First-principles data

ZrNbSnC (P-3m1) by r²SCAN -> electron occupation of the 5p subshell per tin atom 2.7, occupied Sn 5p band center relative to the Fermi level -3.25 eV, electron occupation of the 2p subshell per carbon atom 3.2, occupied C 2p band center relative to the Fermi level -4.00 eV